Cu4 P2 Sr1 (R-3m, No. 166) was studied in optB88-vdW, where its N(E) within ~0.2 eV of EF equals 0.194 states/eV per atom. Within SG4, Nb3AlC2N2 (P3m1) is found to have a N(E) within ~0.2 eV of EF of 0.512 states/eV per atom. Within DFT-PBEsol, δ-AuSn (P63/mmc, No. 194) (-0.5% uniaxial strain along [11-20]) (remark: doubtful: the k-mesh, or the interpolation on it, may be too coarse) is found to have a lowest optical phonon frequency at Γ (imaginary shown as negative) of 53.41 cm-1, a λep of 0.484 and an electron mean free path (EMFP) at room temperature of 10.59 nm. Sc4Au3In (R-3m) (+2% biaxial strain in the (10-10) plane, other dimensions held) was studied in DFT-HSE06, where its calculated band gap equals 0.00 eV. Al1 Ga6 La1 (P4/mmm, No. 123) was studied in DFT-HSE06, where its lowest optical phonon frequency at Γ (imaginary shown as negative) equals 32.00 cm-1. Within DFT-HSE06, F5 La1 Sr1 (C2/c, No. 15) is found to have a volume of 15.4 Å³ per atom. Be3Zn3Te4Se2 (P1) was studied in DFT-r2SCAN, where its average distance between Se and its 4 nearest neighbours equals 2.377 Å. Br6 In1 Rb2 Sc1 (R-3, No. 148) was studied in DFT (LDA), where its calculated band gap equals 2.29 eV. Ga2 O5 Sr1 Zn1 (C2, No. 5) was studied in MVS, where its orientationally averaged effective hole mass (harmonic average) equals 2.184 m₀. Hg1 Pb3 S2 Te2 (Cm, No. 8) was studied in HISS, where its me* equals 0.18 m₀. Nb2 Se5 (C2/c, No. 15) was studied in vdW-DF3-opt1, where its volume equals 23.2 Å³ per atom. Br2 Hf1 Se2 (C2/m, No. 12) was studied in HSE06+D3, where its calculated band gap equals 2.15 eV.